Simulation summary

Q: What does rev-vdW-DF2 give for the band of the umbrella of CH3 bonded to N (6 modes per cell) at the reacting site after the step O-H* + HfCp(NMe2)3 → O-Hf(NMe2)3* + CpH on OH-terminated α-cristobalite SiO2(101) with 4.9 single Si-OH groups per nm² (cell covering 1.6 square nanometres) (remark: such values missed their lab check in r2SCAN+rVV10; the product may have lower forms)?
A: The harmonic wavenumber (intensity-weighted mean) is 1398 cm-1.